Simulation summary

monoclinic C₇H₁₂N₄O₃S (P2₁) | HSE06 | theoretical smallest valence-to-conduction band separation at the same k-point 4.22 eV | theoretical Eg (with SOC) 4.22 eV